{"compound": "Bi₆HfO₈(PO₄)₂", "space_group": "C2", "system": "native Bi interstitial", "method": "r2SCAN with HSE06 band edges", "emission FWHM at 300 K for hole capture in charge state +2 [eV]": 0.53}
{"compound": "Cu₂MgSiTe₃S", "space_group": "Cm", "system": "missing Te atom, at (0.63, 0, 0.2), Wyckoff 2a", "method": "r2SCAN+rVV10 with HSE06 band edges", "remark": "further charges may be stable", "emission FWHM at 300 K for electron capture in charge state +2 [eV]": 0.40}
{"compound": "KNaLaNbO₅", "space_group": "P4/nmm", "system": "Ti incorporated on the Nb sublattice", "method": "r2SCAN with HSE06 band edges", "remark": "further charges may be stable", "emission FWHM at 300 K for electron capture in charge state 0 [eV]": 0.75}
{"compound": "Sr₃Al₂P₄", "space_group": "C2/c", "system": "C incorporated on the P sublattice, frac. coords [0.16, 0.08, 0.58], Wyckoff symbol 8f", "method": "r2SCAN with HSE06 band edges", "emission FWHM at 300 K for electron capture in charge state 0 [eV]": 0.39}